Computed values

| compound | space group | theory | computed difference between the direct and fundamental G0W0 band gaps without excitonic effects [eV] |
|---|---|---|---|
| Sc2GeSe4 | Fd-3m | G₀W₀@r2SCAN | 0.04 |
| SrHgSb2O7 | Imma | G₀W₀@r2SCAN | 0.62 |
| C20H18O2N4 | P-1 | G₀W₀@r2SCAN | 0.25 |
| Rb2LiNbO4 | Cmc21 | G₀W₀@r2SCAN | 0.04 |
| γ-GaSe | R3m | G₀W₀@r2SCAN | 0.00 |
| Ca3Nb4O12F2 | R-3m | G₀W₀@r2SCAN | 0.33 |
| SrBPO5 | P3_1 | G₀W₀@r2SCAN | 0.00 |
| Zn7Be5Si6O24 | P1 | G₀W₀@r2SCAN | 0.01 |
| W2O5I2 | C2/c | G₀W₀@r2SCAN | 0.09 |
| BaMo3O10 | P2_1/c | G₀W₀@r2SCAN | 0.03 |
| Li2SiO3 | Cmc2_1 | G₀W₀@r2SCAN | 0.36 |
| C26H26O2N10S14 | P-1 | G₀W₀@r2SCAN | 0.17 |
| BaZrSe3 | Pnma | G₀W₀@r2SCAN | 0.00 |
| CsScGeSe4 | I-4 | G₀W₀@r2SCAN | 0.13 |
| Ag2GeS3 | Cmc2_1 | G₀W₀@r2SCAN | 0.12 |
| CsTiF5 | Pnma | G₀W₀@r2SCAN | 0.00 |